Computed values

crystal & space group & method & result \\
\hline
orthorhombic KCu$_{2}$VSe$_{4}$ & Ama2 & r2SCAN & closest V–Se contact distance 2.29 Å; closest Cu–Se contact distance 2.39 Å; closest K–Se contact distance 3.42 Å \\
tetragonal HfTiPdAu & P4mm & r2SCAN & closest Ti–Au contact distance 2.72 Å; closest Hf–Pd contact distance 2.76 Å \\
rhombohedral TlLaTeS & R$\bar{3}$m & r2SCAN+rVV10 & closest La–S contact distance 2.82 Å; closest Tl–Te contact distance 3.23 Å \\
tetragonal Ti$_{2}$VRu & P4/mmm & r2SCAN & closest Ti–Ru contact distance 2.67 Å; closest Ti–V contact distance 2.74 Å \\
SbS24Cl3 & R3m & r2SCAN+rVV10 & minimum S–S interatomic distance 2.05 Å; closest Sb–Cl contact distance 2.38 Å \\
tetragonal ThPaSi$_{2}$O$_{8}$ & I$\bar{4}$m2 & r2SCAN & closest Si–O contact distance 1.63 Å; closest Pa–O contact distance 2.35 Å; closest Th–O contact distance 2.36 Å \\
monoclinic La$_{2}$AgAl$_{2}$ & C2/m & r2SCAN & minimum Al–Al interatomic distance 2.65 Å; closest Ag–Al contact distance 2.72 Å; closest La–Al contact distance 3.26 Å; closest La–Ag contact distance 3.28 Å \\
orthorhombic La$_{6}$Co$_{2}$Zn & Immm & r2SCAN & closest La–Co contact distance 2.51 Å; closest La–Zn contact distance 3.05 Å \\
orthorhombic CuInCrS$_{4}$ & Imma & r2SCAN & closest Cu–S contact distance 2.27 Å; closest Cr–S contact distance 2.41 Å; closest In–S contact distance 2.58 Å \\
cubic antiperovskite Mg$_{3}$PN & - & r2SCAN & closest Mg–N contact distance 2.08 Å; closest Mg–P contact distance 2.94 Å \\
rhombohedral NaCu(CO$_{3}$)$_{2}$ & R$\bar{3}$ & r2SCAN & closest C–O contact distance 1.28 Å; closest Cu–O contact distance 1.99 Å; closest Na–O contact distance 2.36 Å \\
Hf2TiNi3PdAs4 & Pm & r2SCAN & closest Ni–As contact distance 2.32 Å; closest Pd–As contact distance 2.51 Å; closest Hf–As contact distance 2.59 Å; closest Ti–As contact distance 2.64 Å \\
tetragonal Tl$_{2}$TcClF$_{5}$ & I4mm & r2SCAN & closest Tc–F contact distance 1.93 Å; closest Tc–Cl contact distance 2.35 Å; closest Tl–F contact distance 3.12 Å \\
monoclinic Li$_{2}$CePmSe$_{4}$ & P2/m & r2SCAN & closest Li–Se contact distance 2.88 Å; closest Pm–Se contact distance 2.94 Å; closest Ce–Se contact distance 2.96 Å \\
hexagonal CaFe$_{2}$Al$_{9}$ & P6/mmm & r2SCAN & closest Fe–Al contact distance 2.31 Å; closest Ca–Al contact distance 3.44 Å \\
LaZn6Ga2 & P4/mmm & r2SCAN & closest Zn–Ga contact distance 2.53 Å; minimum Zn–Zn interatomic distance 2.69 Å; closest La–Ga contact distance 3.23 Å \\